Computed values

## aqueous oxidation of the Si-Si bond of SiH2(OH)-SiH2CH3 (a cluster model of carbon-doped silicon) by H2O2, 3 further explicit waters, etchant at 1 mol/L, multistep oxidation
r²SCAN-D4/SMD//B3LYP-D4 results
remark: this method missed its lab check
Gibbs energy of the reactant complex relative to the separated reactants (25 °C): 19.0 kJ/mol
Gibbs energy of the first transition state relative to the separated reactants (Si-O forms and 2 H transfers, 25 °C): 65.7 kJ/mol
Gibbs energy of the intermediate relative to the separated reactants (adduct, 25 °C): 67.9 kJ/mol
Gibbs energy of the second transition state relative to the separated reactants (Si-O forms, Si-Si breaks, O-O breaks and H transfer, 25 °C): 63.5 kJ/mol
Gibbs energy of the product complex relative to the separated reactants (25 °C): -523.2 kJ/mol

## the aqueous oxidation of the Ge-H bond of Ge(GeH3)3-H (a cluster model of germanium) by H2O2, 3 further explicit waters, etchant at 1 mol/L, one-step oxidation
ωB97M-V/C-PCM//B3LYP-D4 results
remark: this method missed its lab check
Gibbs energy of the reactant complex relative to the separated reactants (25 °C): 46.3 kJ/mol
Gibbs energy of the product complex relative to the separated reactants (25 °C): -324.0 kJ/mol

## the aqueous cleavage of the Si-N bond of Si(OSi(OH)3)(OH)2-NHSiH3 (a cluster model of nitride with silica on it) by HF2⁻, 3 further explicit waters, etchant at 1 mol/L, associative path
ωB97M-V/SMD//B3LYP-D4 results
remark: this method missed its lab check
Gibbs energy of the reactant complex relative to the separated reactants (25 °C): 11.1 kJ/mol
Gibbs energy of the first transition state relative to the separated reactants (Si-F forms, 25 °C): 35.0 kJ/mol
Gibbs energy of the first intermediate relative to the separated reactants (adduct, 25 °C): 14.1 kJ/mol
Gibbs energy of the second transition state relative to the separated reactants (2 H transfers, 25 °C): 39.5 kJ/mol
Gibbs energy of the second intermediate relative to the separated reactants (adduct, 25 °C): -18.5 kJ/mol
Gibbs energy of the third transition state relative to the separated reactants (Si-N breaks, 25 °C): -7.3 kJ/mol

## the aqueous cleavage of the Si-O bond of Si(NHSiH3)(OSiH3)(OH)-OSiH3 (a cluster model of silicon oxynitride) by water, 3 further explicit waters, in pure water, associative path
LC-ωPBE-D3(BJ)/SMD//B3LYP-D4 results
remark: this method missed its lab check
Gibbs energy of the reactant complex relative to the separated reactants (25 °C): 13.7 kJ/mol
Gibbs energy of the first intermediate relative to the separated reactants (adduct, 25 °C): 47.2 kJ/mol
Gibbs energy of the second intermediate relative to the separated reactants (adduct, 25 °C): 81.0 kJ/mol
Gibbs energy of the third intermediate relative to the separated reactants (adduct, 25 °C): 73.8 kJ/mol
Gibbs energy of the product complex relative to the separated reactants (25 °C): 29.7 kJ/mol

## the aqueous cleavage of the Ge-H bond of Ge(GeH3)2(OH)-H (a cluster model of germanium) by water, 3 further explicit waters, in pure water, direct path with no adduct
PBE0-D3(BJ)/SMD//B3LYP-D4 results
remark: this method missed its lab check
Gibbs energy of the reactant complex relative to the separated reactants (25 °C): 9.1 kJ/mol
Gibbs energy of the transition state relative to the separated reactants (Ge-O forms, Ge-H breaks and 3 H transfers, 25 °C): 147.9 kJ/mol
Gibbs energy of the product complex relative to the separated reactants (25 °C): 1.0 kJ/mol

## Si-Si bond oxidation in an aqueous medium with HO$_{2}$⁻ as the oxidant (silicon represented by a Si(SiH$_{3}$)(OH)$_{2}$-SiH$_{3}$ cluster), 3 further explicit waters, etchant at 1 mol/L, multistep oxidation
ωB97M-V/C-PCM//B3LYP-D4 results
remark: this method missed its lab check
Gibbs energy of the reactant complex relative to the separated reactants (25 °C): -21.2 kJ/mol
Gibbs energy of the first transition state relative to the separated reactants (Si-O forms, 25 °C): 9.2 kJ/mol
Gibbs energy of the intermediate relative to the separated reactants (adduct, 25 °C): -10.5 kJ/mol
Gibbs energy of the second transition state relative to the separated reactants (Si-O forms, Si-Si breaks, O-O breaks and 3 H transfers, 25 °C): 2.0 kJ/mol
Gibbs energy of the product complex relative to the separated reactants (25 °C): -569.2 kJ/mol

## the aqueous cleavage of the Si-N bond of SiCl(OH)2-NHSiH3 (a cluster model of nitride with leftover Cl) by water, 3 further explicit waters, in pure water, associative path
r²SCAN-D4/SMD//B3LYP-D4 results
remark: this method missed its lab check
Gibbs energy of the reactant complex relative to the separated reactants (25 °C): 2.7 kJ/mol
Gibbs energy of the first transition state relative to the separated reactants (Si-O forms, 25 °C): 40.6 kJ/mol
Gibbs energy of the first intermediate relative to the separated reactants (adduct, 25 °C): 19.5 kJ/mol
Gibbs energy of the second intermediate relative to the separated reactants (adduct, 25 °C): 47.2 kJ/mol
Gibbs energy of the third intermediate relative to the separated reactants (adduct, 25 °C): -11.3 kJ/mol
Gibbs energy of the fourth transition state relative to the separated reactants (Si-N breaks, 25 °C): 5.3 kJ/mol

## aqueous cleavage of the Si-N bond of Si(NH2)3-N(SiH3)2 (a cluster model of silicon nitride) by HO2⁻ (keeping its O-O bond), 3 further explicit waters, etchant at 1 mol/L, associative path
LC-ωPBE-D3(BJ)/SMD//B3LYP-D4 results
remark: this method missed its lab check
Gibbs energy of the reactant complex relative to the separated reactants (25 °C): 19.5 kJ/mol
Gibbs energy of the first transition state relative to the separated reactants (Si-O forms, 25 °C): 42.7 kJ/mol
Gibbs energy of the intermediate relative to the separated reactants (adduct, 25 °C): 37.1 kJ/mol
Gibbs energy of the second transition state relative to the separated reactants (Si-N breaks and H transfer, 25 °C): 78.2 kJ/mol
Gibbs energy of the product complex relative to the separated reactants (25 °C): -14.3 kJ/mol

## aqueous cleavage of the Si-N bond of Si(NH2)2(OH)-NHSiH3 (a cluster model of silicon nitride) by HO2⁻ (keeping its O-O bond), 3 further explicit waters, etchant at 1 mol/L, associative path
ωB97M-V/C-PCM//B3LYP-D4 results
remark: this method missed its lab check
Gibbs energy of the reactant complex relative to the separated reactants (25 °C): 0.3 kJ/mol
Gibbs energy of the first transition state relative to the separated reactants (Si-O forms, 25 °C): 55.7 kJ/mol
Gibbs energy of the first intermediate relative to the separated reactants (adduct, 25 °C): 5.3 kJ/mol
Gibbs energy of the second intermediate relative to the separated reactants (adduct, 25 °C): 45.2 kJ/mol
Gibbs energy of the third transition state relative to the separated reactants (Si-N breaks, 25 °C): 59.1 kJ/mol
Gibbs energy of the product complex relative to the separated reactants (25 °C): -9.2 kJ/mol

## the aqueous cleavage of the Si-H bond of SiH2F-H by OH⁻, 3 further explicit waters, etchant at 1 mol/L, associative path
PBE0-D3(BJ)/SMD//B3LYP-D4 results
remark: this method missed its lab check
Gibbs energy of the reactant complex relative to the separated reactants (25 °C): 33.1 kJ/mol
Gibbs energy of the intermediate relative to the separated reactants (adduct, 25 °C): -18.2 kJ/mol
Gibbs energy of the second transition state relative to the separated reactants (Si-H breaks and 2 H transfers, 25 °C): 30.2 kJ/mol
Gibbs energy of the product complex relative to the separated reactants (25 °C): -93.4 kJ/mol

## oxidative attack of aqueous H$_{2}$O$_{2}$, together with HF, on the Ge–Si bond of the SiGe model cluster GeH$_{2}$(SiH$_{3}$)-SiH$_{3}$, 3 further explicit waters, etchant at 1 mol/L, its parts already together, one-step oxidation
ωB97M-V/SMD//B3LYP-D4 results
remark: this method missed its lab check
Gibbs energy of the reactant complex relative to the separated reactants (25 °C): 30.4 kJ/mol
Gibbs energy of the transition state relative to the separated reactants (Ge-O forms, Si-O forms, Ge-Si breaks, O-O breaks and 4 H transfers, 25 °C): 118.4 kJ/mol
Gibbs energy of the product complex relative to the separated reactants (25 °C): -402.9 kJ/mol

## aqueous cleavage of the Ge-Si bond of Ge(OSiH3)3-SiH3 (a cluster model of SiGe under its native oxide) by water, 3 further explicit waters, in pure water, direct path with no adduct
ωB97M-V/C-PCM//B3LYP-D4 results
remark: this method missed its lab check
Gibbs energy of the reactant complex relative to the separated reactants (25 °C): 30.1 kJ/mol
Gibbs energy of the transition state relative to the separated reactants (Ge-O forms, Ge-Si breaks and H transfer, 25 °C): 192.7 kJ/mol
Gibbs energy of the product complex relative to the separated reactants (25 °C): 16.3 kJ/mol

## aqueous Si(OH)$_{3}$-N(CH$_{3}$)$_{2}$ + OH⁻ reaction (Si–N cleavage, SiCN cluster model), 3 further explicit waters, etchant at 1 mol/L, associative path
ωB97M-V/SMD//B3LYP-D4 results
remark: this method missed its lab check
Gibbs energy of the reactant complex relative to the separated reactants (25 °C): -7.4 kJ/mol
Gibbs energy of the first transition state relative to the separated reactants (Si-O forms and 2 H transfers, 25 °C): 40.9 kJ/mol
Gibbs energy of the intermediate relative to the separated reactants (adduct, 25 °C): -20.6 kJ/mol
Gibbs energy of the second transition state relative to the separated reactants (Si-N breaks, 25 °C): -19.0 kJ/mol
Gibbs energy of the product complex relative to the separated reactants (25 °C): -58.5 kJ/mol

## aqueous Si(OSiH$_{3}$)(OH)$_{2}$-OSiH$_{3}$ + HF reaction (Si–O cleavage, SiO$_{2}$ cluster model), 3 further explicit waters, etchant at 1 mol/L, associative path
LC-ωPBE-D3(BJ)/SMD//B3LYP-D4 results
remark: this method missed its lab check
Gibbs energy of the reactant complex relative to the separated reactants (25 °C): 17.9 kJ/mol
Gibbs energy of the first transition state relative to the separated reactants (Si-F forms and 2 H transfers, 25 °C): 57.2 kJ/mol
Gibbs energy of the first intermediate relative to the separated reactants (adduct, 25 °C): 47.1 kJ/mol
Gibbs energy of the second intermediate relative to the separated reactants (adduct, 25 °C): 43.8 kJ/mol
Gibbs energy of the third transition state relative to the separated reactants (Si-O breaks, 25 °C): 50.7 kJ/mol
Gibbs energy of the product complex relative to the separated reactants (25 °C): 16.8 kJ/mol

## aqueous cleavage of the Zn-O bond of Zn(OH)(H2O)2-OSn(OH)3 (a cluster model of an oxide of In, Ga, Zn or Sn, such as IGZO or ITO) by water, 3 further explicit waters, in pure water, hydrolysis
LC-ωPBE-D3(BJ)/SMD//B3LYP-D4 results
remark: this method missed its lab check; includes the metal's uptake of water; the metal may hold too few waters; forms with a further bridge, which can be much lower, were left out
Gibbs energy of the reactant complex relative to the separated reactants (25 °C): -71.2 kJ/mol
Gibbs energy of the transition state relative to the separated reactants (Zn-O breaks, 25 °C): -42.6 kJ/mol
Gibbs energy of the product complex relative to the separated reactants (25 °C): -62.0 kJ/mol

## the aqueous cleavage of the Hf-O bond of Hf(OH)3-OAl(OH)2(H2O) (a cluster model of doped or mixed HfO2) by F⁻, 3 further explicit waters, etchant at 1 mol/L, a path on which the metal first binds the new group
ωB97M-V/SMD//B3LYP-D4 results
remark: this method missed its lab check; includes the metal's uptake of water; the metal may hold too few waters; forms with a further bridge, which can be much lower, were left out
Gibbs energy of the reactant complex relative to the separated reactants (25 °C): -70.0 kJ/mol
Gibbs energy of the first transition state relative to the separated reactants (Hf-F forms, 25 °C): -31.4 kJ/mol
Gibbs energy of the intermediate relative to the separated reactants (with the bond whole and a new group other than water on the metal, 25 °C): -100.1 kJ/mol
Gibbs energy of the second transition state relative to the separated reactants (Hf-O breaks, 25 °C): -43.1 kJ/mol
Gibbs energy of the product complex relative to the separated reactants (25 °C): -88.0 kJ/mol